Computed values

glassy As₂Se₃, reaction Se-Se + H2 → Se-H + H-Se of one molecule with one Se-Se bond, one 2.36 Å bond taken as representative, with the attacked Se bonded to 1 Se and 1 As and the leaving Se bonded to 1 Se and 1 As at an angle of 97° to the bond by r²SCAN+rVV10 (remark: a learned potential made the glass) → ΔZPE of the pre-reaction complex (vs. free molecule + bare glass) 0.10 eV, ZPE-corrected minus uncorrected reaction energy (both measured from the free gas and the empty glass) 0.13 eV
carbon-doped oxide (SiCOH) with one CH3 per Si (amorphous Si₂₂C₂₂O₃₃H₆₆ model), reaction Si-CH3 + HBr → Si-Br + CH4 of one molecule with one Si-CH3 bond, one bond chosen for product stability, 1.85 Å long, coordination 2 O + 2 C at the attacked Si and 3 H + 1 Si at the leaving C, angles to the bond at that C 111°, 111°, 112° by r²SCAN+rVV10 (remark: the glass is a bond-switching model) → ΔZPE of the pre-reaction complex (vs. free molecule + bare glass) 0.03 eV, ZPE correction to the TS energy (relative to the gas-phase molecule and the empty glass) 0.09 eV, ZPE correction to the reaction energy (relative to the free gas and the empty glass, by-product removed to the gas phase) 0.09 eV
glassy HfAl₂O₅, reaction Hf-O + H2 → Hf-H + H-O of one molecule with one Hf-O bond, one scissile bond of 2.09 Å picked for a low-energy TS, attacked Hf centre bearing 6 O, departing O bearing 2 Al and 1 Hf at 99° and 111° to the scissile bond by r²SCAN+rVV10 (remark: a learned potential made the glass) → ΔZPE of the pre-reaction complex (vs. free molecule + bare glass) 0.20 eV
SiO₂ (amorphous, Si:OH = 6:1, model formula Si₃₆O₇₅H₆), reaction Si-OH + HBr → Si-Br + H2O of one molecule with one Si-OH bond, cleavage of one 1.62 Å bond chosen for a low-lying transition state, between an attacked Si bonded to 4 O and a leaving O bonded to 1 H and 1 Si with a bond angle of 124° by r²SCAN+rVV10 (remark: the glass is a bond-switching model) → ΔZPE of the pre-reaction complex (vs. free molecule + bare glass) 0.05 eV, ZPE correction to the TS energy (relative to the gas-phase molecule and the empty glass) 0.14 eV, ZPE correction to the reaction energy (relative to the free gas and the empty glass, by-product removed to the gas phase) 0.05 eV
borosilicate glass (BSG) with 4 B atoms per 15 Si atoms (Si₃₀B₈O₇₂ cell), reaction Si-O + H2 → Si-H + H-O of one molecule with one Si-O bond, one representative site, d(Si–O) = 1.63 Å, ∠Si–O–Si = 126°, attacked Si bound to 4 O, leaving O to 2 Si by r²SCAN+rVV10 (remark: the glass is a bond-switching model) → ΔZPE of the pre-reaction complex (vs. free molecule + bare glass) 0.07 eV, ZPE correction to the TS energy (relative to the gas-phase molecule and the empty glass) 0.13 eV, ZPE-corrected minus uncorrected reaction energy (both measured from the free gas and the empty glass) 0.26 eV
amorphous SiOCN with 11% H (modelled as Si40O40N18C10H14), reaction Si-N + H2S → Si-SH + H-N of one molecule with one Si-N bond, at one 1.81 Å bond picked as typical, with the attacked Si bonded to 2 O and 2 N, and the leaving N to 3 Si at angles of 106° and 127° to the bond by r²SCAN+rVV10 (remark: the glass is a bond-switching model) → ΔZPE of the pre-reaction complex (vs. free molecule + bare glass) 0.07 eV, ZPE correction to the TS energy (relative to the gas-phase molecule and the empty glass) 0.02 eV, ZPE-corrected minus uncorrected reaction energy (both measured from the free gas and the empty glass) 0.18 eV
hydrogenated amorphous silicon carbide (SiC:H) with 42% H (modelled as Si40C44H60), reaction Si-H + H2S → Si-SH + H2 of one molecule with one Si-H bond, at one 1.51 Å bond picked as typical, with the attacked Si bonded to 1 H and 3 C, and the leaving H to 1 Si by r²SCAN+rVV10 (remark: the glass is a bond-switching model) → ΔZPE of the pre-reaction complex (vs. free molecule + bare glass) 0.09 eV, ZPE correction to the TS energy (relative to the gas-phase molecule and the empty glass) 0.00 eV, ZPE correction to the reaction energy (relative to the free gas and the empty glass, by-product removed to the gas phase) -0.09 eV
amorphous GeS2, reaction S-S + H2O → S-OH + H-S of one molecule with one S-S bond, at one 2.05 Å bond picked as typical, with the attacked S bonded to 1 S and 1 Ge, and the leaving S to 1 S and 1 Ge at an angle of 101° to the bond by r²SCAN+rVV10 (remark: a learned potential made the glass) → ΔZPE of the pre-reaction complex (vs. free molecule + bare glass) 0.06 eV, ZPE-corrected minus uncorrected reaction energy (both measured from the free gas and the empty glass) 0.02 eV
silicon-rich hydrogenated amorphous silicon nitride (SiN:H) with 13% H (modelled as Si52N56H16), reaction Si-Si + H2 → Si-H + H-Si of one molecule with one Si-Si bond, at one 2.37 Å bond picked for a low product, with the attacked Si bonded to 3 N and 1 Si, and the leaving Si to 3 N and 1 Si at angles of 98°, 98° and 117° to the bond by r²SCAN+rVV10 (remark: the glass is a bond-switching model) → ΔZPE of the pre-reaction complex (vs. free molecule + bare glass) 0.07 eV, ZPE-corrected minus uncorrected reaction energy (both measured from the free gas and the empty glass) 0.22 eV
glassy Ta₂O₅, reaction Ta-O + HBr → Ta-Br + H-O of one molecule with one Ta-O bond, one representative site, d(Ta–O) = 1.93 Å, ∠Ta–O–Ta = 135°, attacked Ta bound to 5 O, leaving O to 2 Ta by r²SCAN+rVV10 (remark: a learned potential made the glass; other bonds change too; includes a lasting rearrangement of the glass) → ΔZPE of the pre-reaction complex (vs. free molecule + bare glass) 0.07 eV
amorphous SiOC (9 at.% C, no H, modeled as Si₄₂C₁₀O₆₄), reaction Si-C + HCl → Si-Cl + H-C of one molecule with one Si-C bond, at one bond of length 1.88 Å chosen for a low saddle-point energy, nearest neighbours 2 O and 2 C for the attacked Si and 4 Si for the leaving C (at 87°, 109° and 139° relative to the bond) by r²SCAN+rVV10 (remark: the glass is a bond-switching model) → ΔZPE of the pre-reaction complex (vs. free molecule + bare glass) 0.05 eV, ZPE-corrected minus uncorrected reaction energy (both measured from the free gas and the empty glass) 0.17 eV
amorphous GeSe2, reaction Ge-Se + H2O → Ge-OH + H-Se of one molecule with one Ge-Se bond, at one 2.41 Å bond picked for a low transition state, with the attacked Ge bonded to 4 Se, and the leaving Se to 2 Ge at an angle of 108° to the bond by r²SCAN+rVV10 (remark: a learned potential made the glass) → ΔZPE of the pre-reaction complex (vs. free molecule + bare glass) 0.07 eV, ZPE-corrected minus uncorrected reaction energy (both measured from the free gas and the empty glass) 0.00 eV